DFT results

| compound | symmetry | case | method | energy of formation [eV/atom] |
|---|---|---|---|---|
| orthorhombic Co5Al6 | Immm, #71 | - | r²SCAN | -0.46 |
| BiCuTiO4 | Cmme | - | r2SCAN+rVV10 | -1.94 |
| LuGa3O6 | Pna21 | - | r²SCAN | -2.48 |
| tetragonal ScZn2Ge3 | I4/mmm, #139 | - | r²SCAN | -0.18 |
| TiSeF8 | P21/c | - | r2SCAN+rVV10 | -2.74 |
| triclinic SrZnGa2S5 | P1, #1 | - | r²SCAN | -1.22 |
| orthorhombic TbFe2SiC | Cmcm, #63 | - | r²SCAN | -0.45 |
| MgTa | P21/m | - | r²SCAN | 0.09 |
| cubic TaZn2 | Fd-3m, #227 | nonmagnetic calculation | r²SCAN | -0.16 |
| monoclinic Mg2Ga2O5 | C2/m, #12 | nonmagnetic calculation | r²SCAN | -2.46 |
| rhombohedral Rh4O3 | R32, #155 | nonmagnetic calculation | r²SCAN | -0.50 |
| rhombohedral Cs7Pb7O9(BO3) | R3, #146 | - | r2SCAN+rVV10 | -1.52 |
| cubic Ti3Ni2Al | Fd-3m, #227 | - | r²SCAN | -0.44 |
| triclinic YAgTa2Te6 | P-1, #2 | - | r2SCAN+rVV10 | -0.63 |
| trigonal Ge3Se4 | P3, #143 | - | r2SCAN+rVV10 | -0.26 |
| monoclinic YAu2InSe5 | P21/m, #11 | - | r2SCAN+rVV10 | -0.81 |
| cubic Pd5Te3 | P-43m, #215 | - | r2SCAN+rVV10 | -0.14 |
| monoclinic K3LaBi2Se6 | C2/m, #12 | - | r2SCAN+rVV10 | -1.32 |
| monoclinic MgHf2O5 | Cc, #9 | nonmagnetic calculation | r²SCAN | -3.53 |
| monoclinic In2AlAsP2 | P2, #3 | - | r2SCAN+rVV10 | -0.47 |
| hexagonal ordered K0.5Li0.5O | P63/mmc, #194 | - | r²SCAN | -1.31 |
| tetragonal CrCoIrPdPtZn3 | P4/nmm, #129 | - | r²SCAN | -0.34 |
| monoclinic GaHfSbO6 | P21/c, #14 | - | r2SCAN+rVV10 | -2.51 |
| monoclinic Sc2SiSe5 | C2/m, #12 | - | r2SCAN+rVV10 | -1.39 |